{"formula": "Au1 Ga1 Sc1", "sg": "P-6m2", "case": "Cd dopant on a Ga site, substitution level 1/12", "xc": "HSE06 hybrid DFT", "remark": "doubtful", "substitution energy E_sub [eV]": 1.08}
{"formula": "ScAl2", "sg": "P63/mmc", "case": "Ta substituting for Sc, 1 in 12", "xc": "HSE06 hybrid DFT", "substitution energy E_sub [eV]": 0.94}
{"formula": "Al1 Au1 Ti1", "sg": "I4mm", "case": "In dopant on an Al site, substitution level 1/9", "xc": "r2SCAN meta-GGA", "substitution energy E_sub [eV]": 0.77}
{"formula": "Au2 Mg1 Sc3", "sg": "Pmc2_1", "case": "Pb dopant on a Mg site, substitution level 1/4", "xc": "mBEEF", "remark": "doubtful: it includes the strain energy of another functional's geometry", "substitution energy E_sub [eV]": 0.08}
{"formula": "alpha-TeO2", "case": "W dopant on a Te site, substitution level 1/8", "xc": "SCAN+rVV10", "remark": "doubtful: it includes the strain energy of another functional's geometry", "substitution energy E_sub [eV]": -0.67}
{"formula": "Mg3 O14 P2 Pb3 Te1", "sg": "P321", "case": "As dopant on a P site, substitution level 1/4", "xc": "TM", "remark": "doubtful: it includes the strain energy of another functional's geometry", "substitution energy E_sub [eV]": 3.83}
{"formula": "C2 Hf4 Se1 Sn1", "sg": "P-6m2", "case": "Cl dopant on a Se site, substitution level 1/4", "xc": "PET-MAD-S 1.6 (machine-learned potential)", "substitution energy E_sub [eV]": 0.58}
{"formula": "Ag1 Mg3 Pt12", "sg": "P4/mmm", "case": "In dopant on a Mg site (site 1 of 2), substitution level 1/6", "xc": "SevenNet-l3i5 (machine-learned potential)", "substitution energy E_sub [eV]": 0.77}
{"formula": "Ga2 Sb1 Y1", "sg": "P4/mmm", "case": "Bi dopant on a Sb site, substitution level 1/8", "xc": "r2SCAN+SOC", "substitution energy E_sub [eV]": 0.46}
{"formula": "tetradymite-type Bi2Te2Se", "sg": "R-3m", "case": "Sc substituting for Bi, 1 in 14", "xc": "rVV10", "substitution energy E_sub [eV]": -2.61}
{"formula": "Cu6InGa", "sg": "P-6m2", "case": "Pd substituting for Cu (site 1 of 2), 1 in 36", "xc": "GAM", "remark": "doubtful: it includes the strain energy of another functional's geometry", "substitution energy E_sub [eV]": -0.77}
{"formula": "Cu4O3", "sg": "I41/amd", "case": "Li substituting for Cu (4-fold site), 1 in 16", "xc": "PET-OMat-S (machine-learned potential)", "substitution energy E_sub [eV]": -2.28}
{"formula": "cubic InN", "case": "P dopant on a N site, substitution level 1/16", "xc": "HSE06 hybrid DFT", "remark": "doubtful: it includes the strain energy of another functional's geometry", "substitution energy E_sub [eV]": 0.26}
{"formula": "Ge1 Mg3 Pt12", "sg": "P4/mmm", "case": "Mn dopant on a Mg site (site 1 of 2), substitution level 1/6", "xc": "SevenNet-0 (machine-learned potential)", "substitution energy E_sub [eV]": 0.91}
{"formula": "Ba1 Ge1 Rh1 Sr1", "sg": "R3m", "case": "Mg dopant on a Sr site, substitution level 1/7", "xc": "PET-OMat-S (machine-learned potential)", "substitution energy E_sub [eV]": 0.59}
{"formula": "Ba2CdSe2F2", "sg": "P-4m2", "case": "S substituting for F (site 1 of 2), 1 in 8", "xc": "SevenNet-0 (machine-learned potential)", "substitution energy E_sub [eV]": 5.27}
{"formula": "orthorhombic SiSe2", "sg": "Ibam", "case": "Ru substituting for Si, 1 in 12", "xc": "optPBE-vdW", "remark": "doubtful: it includes the strain energy of another functional's geometry", "substitution energy E_sub [eV]": 2.04}
{"formula": "Ca1 In5 Zn1", "sg": "P4/mmm", "case": "Na dopant on a Ca site, substitution level 1/4", "xc": "HSE06 hybrid DFT", "substitution energy E_sub [eV]": 1.07}
{"formula": "ordered PbHf0.75Ti0.25O3", "sg": "Pm", "case": "Sb dopant on a Pb site (site 3 of 3), substitution level 1/8", "xc": "PET-OMat-S (machine-learned potential)", "substitution energy E_sub [eV]": 0.62}
{"formula": "Mn1 Mo1 V2", "sg": "P4/mmm", "case": "Cu dopant on a Mn site, substitution level 1/8", "xc": "PET-OMat-S (machine-learned potential)", "substitution energy E_sub [eV]": 0.89}
{"formula": "cubic In2O3", "case": "Ti dopant on an In site (site 1 of 2), substitution level 1/16", "xc": "MACE-MPA-0 (machine-learned potential)", "substitution energy E_sub [eV]": -3.62}
{"formula": "Br3 Rh1 Te6", "sg": "R-3c", "case": "Se dopant on a Br site, substitution level 1/12", "xc": "HSE06+D3(BJ)", "remark": "doubtful: it includes the strain energy of another functional's geometry", "substitution energy E_sub [eV]": 1.69}
{"formula": "Au1 Bi1 In1 Ni3", "sg": "P3m1", "case": "Pb dopant on an In site, substitution level 1/6", "xc": "PET-OMAD-S (machine-learned potential)", "substitution energy E_sub [eV]": 0.90}
{"formula": "ScHf2Zn9", "sg": "C2/m", "case": "Cd substituting for Zn (site 2 of 3), 1 in 27", "xc": "PET-OMat-S (machine-learned potential)", "substitution energy E_sub [eV]": 0.48}